DFT results

With rev-vdW-DF2, we obtain for NHN on Rh(100) a shortest bond from adsorbate N to surface Rh of 1.97 Å, a N-N bond length within the adsorbate of 1.36 Å and a N-H bond length within the adsorbate of 1.03 Å.